Simulation summary

Compound & Space group & Case & Method & Result \\
\hline
cubic Ba$_2$ZrTaO$_6$ (barium zirconium tantalum oxide) & Fm$\bar{3}$m & - & revTPSS & density of states within about 0.4 eV of the Fermi level 0.188 states/eV per atom \\
rhombohedral TiWC$_2$ (titanium tungsten carbide) & R$\bar{3}$m & (11$\bar{2}$0) facet, film thickness 6.0 Å & DFT-LDA & work function 4.50 eV \\